DFT results

When a neutral interstitial boron atom ($\mathrm{B_{i}}$) in YRhAu$_{2}$ (space group P4/mmm) (32-atom supercell) is calculated with HSE (remark: doubtful), the DOS within ~0.4 eV of E$_{F}$ is 0.265 states/eV per atom.